a 4-atom Co cluster on bare β-Si3N4(0001) (lowest heaped or upright form) was studied in r²SCAN+rVV10 (remark: an atom lies within the surface; the surface is metastable, as it has a lower form), where its d_min(Co-Co) in the cluster equals 2.34 Å, its shortest bond length to surface N equals 1.90 Å, its Bader charge transfer from the cluster to the support (positive when the cluster loses electrons) equals 1.89 e, its net spin magnetisation of the cluster by Hirshfeld partitioning equals 9.1 μ_B and its cluster–substrate binding energy excluding the relaxation of the detached cluster (positive = bound) equals 11.12 eV.
CO2(ads) → CO(ads) + O(ads) on Rh(111) at an O precoverage of 9.9 nm⁻² (1.01 nm² surface supercell) was studied in rev-vdW-DF2 (remark: not checked against measurements; the layer rearranges into a higher form than its reference, and a lower one may exist; the search may have missed a lower arrangement of the layer), where its reaction energy with each species adsorbed separately equals 1.38 eV.
The reaction HfCl4 → HfCl3* + Cl* (opening one of the surface's Si-O bonds) on dried amorphous SiO2 with 1.4 × 10¹⁴ free OH/cm² and strained, exposed surface Si (1.45 nm² surface unit cell) was studied in HSE06-D3(BJ)//r²SCAN+rVV10 (remark: not checked against measurements; one patch of a glass that a learned potential made; the slab has a lower form), where its ΔE, separated reactants → adsorbed products equals -3.22 eV.
Within r²SCAN+rVV10, the reaction [O]* + MoCp2H2 → H* + [O]MoH(C5H5)2 (MoCp2H2 = bis(cyclopentadienyl)dihydridomolybdenum) at a full inhibitor layer of acetic acid (bound by AcOH → C2H3O* + O* + ½ H2; 3.9 per nm²), less one molecule per cell, on bare Mo(110) surface (1.54 nm² surface unit cell) (remark: not checked against measurements; a spectator ligand has slipped on or left its metal; from a constrained structure, not a true saddle) is found to have a transition-state energy relative to the separated reactants of -0.88 eV and an activation barrier relative to the adsorbed state of 0.31 eV.